Simulation summary

r2SCAN gives FNaO6SrTa2 (space group Imma) a bulk modulus of 149 GPa.

r2SCAN+rVV10 gives CdClF (space group R-3m) a magnetic moment of 0.0 μB per atom.